Calculated properties

| formula | symmetry | functional | remark | ΔE<sub>f</sub> [eV per atom] |
|---|---|---|---|---|
| Zr<sub>4</sub>Fe<sub>2</sub>IrRh | P4/mmm | PBEsol | - | -0.5 |
| Ta<sub>3</sub>SnC<sub>4</sub> | Pm | HSE06 | doubtful: it includes the strain energy of another functional's geometry | 0.5 |
| WRe<sub>2</sub>S<sub>2</sub>Se<sub>2</sub>Te<sub>2</sub> | P3m1 | optB88-vdW | doubtful: it includes the strain energy of another functional's geometry | -0.2 |
| Cs<sub>2</sub>TaBr<sub>6</sub> | Fm-3m | BEEF-vdW | - | -1.5 |
| Lu2Pb2O7 | Fd-3m | PBEsol | - | -2.1 |
| GaB<sub>5</sub>P<sub>6</sub> | P3m1 | MS-B86bl | doubtful: it includes the strain energy of another functional's geometry | -0.3 |
| K<sub>3</sub>NbO<sub>2</sub>SeS | Cmm2 | r2SCAN | - | -1.9 |
| Fr<sub>4</sub>AgBr<sub>3</sub> | Cmmm | PBEsol | - | -1.3 |
| Ga<sub>2</sub>TeS | P-3m1 | LDA | doubtful: it includes the strain energy of another functional's geometry | -0.5 |
| Cd<sub>3</sub>ZnS<sub>3</sub>Se | Amm2 | MACE-MPA-0+D3(BJ) (machine-learned potential) | - | -0.7 |
| LaGaO | P4/nmm | MACE-MPA-0 (machine-learned potential) | - | -2.1 |
| W<sub>4</sub>Se<sub>3</sub>Te<sub>5</sub> | Cm | rev-vdW-DF2 | - | -0.2 |